{"compound": "Mo on the Si site at the (112)[1-10] symmetric tilt grain boundary in C11b MoSi₂", "system": "substituting for Si on the boundary plane, one antisite atom per 0.82 nm²", "method": "DFT-r2SCAN", "remark": "not checked against measurements; the antisite atom relaxes over 1 Å off that site", "energy change on moving the solute from a substitutional site in bulk MoSi₂ to the segregation site [eV]": -2.63}